DFT results

Crystal, Space group, Method, Average DOS within approximately ±0.4 eV of the Fermi level [states/eV per atom]
PtCu3RuTa, Cc, DFT-HSE06, 0.521